DFT results

Within ωB97M-V/SMD//B3LYP-D4 with no outer waters, the aqueous conversion of [Pt(C2H7NO)2]²⁺ (square planar, singlet, ligand bound by 2 alcohol OH and 2 amine N, protonated at coordinated alcohol O ×2) to [Pt(C2H7NO)2(H2O)]²⁺ (square planar, singlet, ligand bound by 1 alcohol OH and 2 amine N, protonated at alcohol O and coordinated alcohol O) (balanced by liquid water; ligand, in any protonation state: ethanolamine) (remark: not checked against measurements) is found to have a standard Gibbs energy difference (products − reactants) at 25 °C of 8.6 kJ/mol.

the aqueous conversion of [Sn(C3H2O4)(OH)]⁻ (distorted trigonal pyramidal, singlet, ligand bound by 2 carboxyl O) to [Sn(C3H2O4)(OH)(H2O)]⁻ (trigonal pyramidal, singlet, ligand bound by 1 carboxyl O) (balanced by liquid water; ligand, in any protonation state: malonate) was studied in LC-ωPBE-D3(BJ)/SMD//B3LYP-D4 with no outer waters (remark: not checked against measurements), where its standard Gibbs energy difference (products − reactants) at 25 °C equals 32.0 kJ/mol.

the aqueous conversion of [Sn(SO4)2]²⁻ (distorted pyramidal, with the ion at the apex, singlet, ligand bound by 4 sulfuryl O) to [Sn(SO4)2(H2O)2]²⁻ (seesaw, singlet, ligand bound by 2 sulfuryl O) (balanced by liquid water; ligand, in any protonation state: sulfate) was studied in PBE0-D3(BJ)/SMD//B3LYP-D4 with no outer waters (remark: not checked against measurements), where its standard Gibbs energy difference (products − reactants) at 25 °C equals -7.6 kJ/mol.

the aqueous conversion of [Sn(NH3)(H2O)4]²⁺ (roughly square pyramidal, singlet) to [Sn(NH3)(H2O)5]²⁺ (pentagonal pyramidal, singlet) (balanced by liquid water) was studied in PBE0-D3(BJ)/SMD//B3LYP-D4 with no outer waters (remark: not checked against measurements), where its standard Gibbs energy difference (products − reactants) at 25 °C equals 6.2 kJ/mol.

the aqueous conversion of [Co(C6H15NO3)(H2O)2]²⁺ (distorted octahedral, quartet, ligand bound by 3 alcohol OH and 1 amine N, protonated at coordinated alcohol O ×3) to [Co(C6H15NO3)(H2O)3]²⁺ (octahedral, quartet, ligand bound by 2 alcohol OH and 1 amine N, protonated at alcohol O and coordinated alcohol O ×2) (balanced by liquid water; ligand, in any protonation state: triethanolamine) was studied in ωB97M-V/SMD//B3LYP-D4 with no outer waters (remark: not checked against measurements), where its standard Gibbs energy difference (products − reactants) at 25 °C equals 12.1 kJ/mol.

the aqueous conversion of [Fe(C3H3O4)(H2O)5]⁺ (octahedral, quintet, ligand bound by 1 carboxyl O, protonated at carboxyl O) to [Fe(C3H3O4)(H2O)3]⁺ (trigonal bipyramidal, quintet, ligand bound by 2 carboxyl O, protonated at carboxyl O) (balanced by liquid water; ligand, in any protonation state: malonate) was studied in LC-ωPBE-D3(BJ)/SMD//B3LYP-D4 with no outer waters (remark: not checked against measurements), where its standard Gibbs energy difference (products − reactants) at 25 °C equals 0.0 kJ/mol.

the aqueous conversion of [Fe(C2H7NO)(OH)(H2O)2]⁺ (distorted trigonal bipyramidal, quintet, ligand bound by 1 alcohol OH and 1 amine N, protonated at coordinated alcohol O) to [Fe(C2H7NO)(OH)(H2O)3]⁺ (trigonal bipyramidal, quintet, ligand bound by 1 amine N, protonated at alcohol O) (balanced by liquid water; ligand, in any protonation state: ethanolamine) was studied in LC-ωPBE-D3(BJ)/SMD//B3LYP-D4 with no outer waters (remark: not checked against measurements), where its standard Gibbs energy difference (products − reactants) at 25 °C equals 16.8 kJ/mol.

Within PBE0-D3(BJ)/SMD//B3LYP-D4 with no outer waters, the aqueous conversion of [Pb(SO4)2(H2O)3]²⁻ (roughly square pyramidal, singlet, ligand bound by 2 sulfuryl O) to [Pb(SO4)2(H2O)2]²⁻ (seesaw, singlet, ligand bound by 2 sulfuryl O) (balanced by liquid water; ligand, in any protonation state: sulfate) (remark: not checked against measurements) is found to have a standard Gibbs energy difference (products − reactants) at 25 °C of -14.7 kJ/mol.

Within LC-ωPBE-D3(BJ)/SMD//B3LYP-D4 with no outer waters, the aqueous conversion of [As(C2H4NO2)2(OH)] (seesaw, singlet, ligand bound by 2 amine N and 1 carboxyl O) to [AsO(C2H4NO2)(C2H5NO2)] (seesaw, singlet, ligand bound by 1 amine N and 2 carboxyl O, protonated at amine N) (balanced by liquid water; ligand, in any protonation state: glycinate) (remark: not checked against measurements) is found to have a standard Gibbs energy difference (products − reactants) at 25 °C of -6.6 kJ/mol.

Within LC-ωPBE-D3(BJ)/SMD//B3LYP-D4 with no outer waters, the aqueous conversion of [Hf(H3SiO4)(OH)2(H2O)3]⁺ (distorted octahedral, singlet, ligand bound by 1 O, protonated at O ×3) to [Hf(H3SiO4)(OH)2(H2O)4]⁺ (pentagonal bipyramidal, singlet, ligand bound by 1 O, protonated at O ×3) (balanced by liquid water; ligand, in any protonation state: silicate) (remark: not checked against measurements) is found to have a standard Gibbs energy difference (products − reactants) at 25 °C of 25.3 kJ/mol.

Within PBE0-D3(BJ)/SMD//B3LYP-D4 with no outer waters, the aqueous conversion of [WO2(C2H3O2)2(OH)(H2O)]⁻ (distorted octahedral, singlet, ligand bound by 2 carboxyl O) to [WO2(C2H3O2)2(OH)]⁻ (octahedral, singlet, ligand bound by 3 carboxyl O) (balanced by liquid water; ligand, in any protonation state: acetate) (remark: not checked against measurements) is found to have a standard Gibbs energy difference (products − reactants) at 25 °C of -15.2 kJ/mol.

the aqueous conversion of [Pb(C2H7O7P2)(H2O)4]⁺ (distorted pentagonal pyramidal, singlet, ligand bound by 2 phosphoryl O, protonated at alcohol O and phosphoryl O ×3) to [Pb(C2H7O7P2)(H2O)]⁺ (trigonal pyramidal, singlet, ligand bound by 2 phosphoryl O, protonated at alcohol O and phosphoryl O ×3) (balanced by liquid water; ligand, in any protonation state: 1-hydroxyethane-1,1-diphosphonate) was studied in PBE0-D3(BJ)/SMD//B3LYP-D4 with no outer waters (remark: not checked against measurements), where its standard Gibbs energy difference (products − reactants) at 25 °C equals -17.0 kJ/mol.